Simulation summary

| compound | space group | case | method | remark | result |
|---|---|---|---|---|---|
| C<sub>10</sub>H<sub>4</sub>Br<sub>4</sub>N<sub>2</sub> | Cc | 6 GPa | DFT (LDA) | - | mean electron effective mass 2.08 electron masses |
| PdFeS<sub>2</sub> | P-6m2 | - | DFT-PBEsol | doubtful | lattice constant c 7.269 Å; shortest distance from S to its first shell of neighbours 2.235 Å |
| SnPb<sub>3</sub>Se<sub>3</sub>Te | Amm2 | ε<sub>biax</sub> = -1% in the (001) plane | DFT (LDA) | - | theoretical band gap 0.00 eV |
| YbPdAs | P-62m | at 6 GPa | DFT (r2SCAN) | doubtful: two programs disagree under PBEsol | density of states within about 0.2 eV of the Fermi level 0.469 states/eV per atom |